Simulation summary

crystal  space group  system  method  remark  isotropic ¹¹B hyperfine coupling a [MHz]  axial ¹¹B hyperfine coupling b (A∥ = a + 2b) [MHz]
cubic BN (boron nitride)  F4̄3m, no. 216  (V_B + S_N) complex, charge +1, spin 1/2, about Cs symmetry, nucleus: B with 4 N at 1.55 to 1.58 Å, 1.55 Å from the atom with the most spin, mean of 2 alike  r2SCAN on HSE06 geometries  may be spin-contaminated; in a test radical the isotropic part was over 25% off the all-electron value  -18.7  2.44